Simulation summary

compound, space group, functional, result
HfP2S6, R3, r2SCAN+rVV10 shifted to the HSE06 gap, n(E ⊥ c) at 589 nm 2.77; nc(589 nm) 2.46
Eu3(SeO3)2Cl2, C2, r2SCAN shifted to the HSE06 gap, "refractive index (589 nm, 11° from c) 2.02; b-axis refractive index at 589 nm 2.06; refractive index at 589 nm for light polarized at 17° to a 2.14"